Simulation summary

We ran HSE06 ΔSCF on r2SCAN+rVV10 geometries on a surface Hf atom (bonded to 7 O; 1.8 Å below the adsorbate-free surface's top heavy atom) beside reacted HBr (split into Br (on Hf) and H (on O)) on hydroxylated monoclinic HfO2(-111), with 2.3 terminal OH and 2.3 bridging OH per nm² (coverage 0.76 per nm²) (remark: its lab check passed, but had no case like this; other products may be lower; less sure for a transition metal in a compound) and found that its Hf 4f7/2 chemical shift referenced to the substrate's own Hf 4f7/2 line is 0.17 eV.